According to GGA-PBE, SnMg2GeO6 (space group R3) (+0.5% biaxial strain in the (0001) plane) has an ε_zz (z normal to the (0001) plane) of -0.297 %. According to GGA-PBE, GeSnO4 (space group P2_1/c) (+0.8% biaxial strain in the (001) plane) has a volume per atom of 11.2 Å^3/atom.